Simulation summary

We ran r2SCAN+rVV10//rev-vdW-DF2 on Ti(C6H6)2 on Si-terminated C54 TiSi2(111) with preadsorbed CH3 (7.7 nm⁻²) (surface cell area 1.82 nm²) (remark: the same calculation in rev-vdW-DF2 missed its lab check on clean surfaces; the surface itself rearranges; it binds differently on the clean surface) and found that its adsorption energy difference from the bare surface (positive if weaker) is 0.56 eV.
We ran optB88-vdW//rev-vdW-DF2 on SiHI2 adsorbed on Si-terminated IrSi(011) (axes b < a < c) precovered with 2.5 CH2CHCH2 per nm² (surface cell area 1.57 nm²) (remark: the same calculation in rev-vdW-DF2 missed its lab check on clean surfaces; the layer rearranges into a higher form than its reference, and a lower one may exist; an adsorbed state may be short-lived) and found that its adsorption energy difference from the bare surface (positive if weaker) is 0.32 eV.
When CH3CH2OH adsorbed on ethylbenzene-precovered Mo(110) (1.7 PhEt/nm²) (1.75 nm² cell, PhEt: ethylbenzene) is calculated with rev-vdW-DF2 (remark: this method missed its lab check on clean surfaces; the search may have missed a lower arrangement of the layer; the clean surface's cell may differ in width), the adsorption energy difference from the bare surface (positive if weaker) is 0.20 eV.
We ran r2SCAN+rVV10//rev-vdW-DF2 on CH2 on Rh(111) at an initial Cp coverage of 1.9 nm⁻² (surface cell area 1.57 nm²) (remark: the same calculation in rev-vdW-DF2 missed its lab check on clean surfaces; the slab's lower magnetic state isn't used; the clean surface's cell may differ in width) and found that its adsorption energy difference from the bare surface (positive if weaker) is 0.11 eV.